Calculated properties

We ran SevenNet-l3i5 (machine-learned potential) on Cd2Sn2Hg4Te7S (space group I4/mmm) (remark: doubtful: the cell and its end members may not have kept one structure) and found that its mixing energy relative to CdSnHg2Te4 and CdSnHg2S4 in the P4/mmm structure is 12.60 meV per atom.